According to rev-vdW-DF2, ZrTa2W3 (P4/mmm) has an electronic density of states near the Fermi level (within about 0.2 eV) of 0.990 states/eV per atom. According to r²SCAN+D3(BJ)-ATM, Nb2Ti2CN3 (Pm, #6) has an electronic density of states near the Fermi level (within about 0.2 eV) of 0.640 states/eV per atom.